{"formula": "NiGe(010)/Ge(001) interface with Te substituted for Ge", "case": "1.55×10¹⁴ cm⁻²", "xc": "HSE06", "remark": "a lone dopant may differ; an idealized interface; the same calculation in r2SCAN failed its lab check", "ΦBn [eV]": 0.30, "φB,p [eV]": 0.45}
{"formula": "monolayer MoSe2 on Sb(0001)", "xc": "r²SCAN+rVV10 with HSE06 band edges", "remark": "this method failed a lab check: a barrier's change between two contacts, against spectra", "electron barrier height [eV]": 0.384, "hole barrier height [eV]": 1.421}
{"formula": "PtSSe/SiH vdW heterojunction", "xc": "HSE06 with r²SCAN's spin-orbit shift", "calculated Eg(SiH) [eV]": 2.907, "calculated Eg(PtSSe) [eV]": 2.111}
{"formula": "YI₃(0001)/LaVO₄(001) interface", "xc": "r²SCAN+rVV10", "interfacial work of separation [J m⁻²]": 0.24, "shortest interatomic distance across the interface [angstrom]": 3.15, "interfacial dipole energy [eV]": -0.25}